Simulation summary

Compound, Method, Remark, log10 of the rate constant of the forward reaction in s⁻¹ at 200 °C, log10 of the rate constant of the forward reaction in s⁻¹ at 300 °C, log10 of the rate constant of the forward reaction in s⁻¹ at 400 °C, Base-10 logarithm of the per-site reverse rate constant in s⁻¹ at 300 °C and unit coverages
the reaction CCHCHCCCHO* → CCHCHCCCO* + H* on Mo(111), harmonic transition-state theory on optB88-vdW//rev-vdW-DF2, the same calculation in rev-vdW-DF2 missed its lab check on barriers, 6.9, 8.0, 8.8, 4.8
elementary step cyclo[C(CCH)CCHCHCHCH]* → cyclo[C(C)CCHCHCHCH]* + CH* over Ru(10-15), harmonic transition-state theory on optB88-vdW//rev-vdW-DF2, the same calculation in rev-vdW-DF2 missed its lab check on barriers, 2.4, 4.3, 5.6, 1.9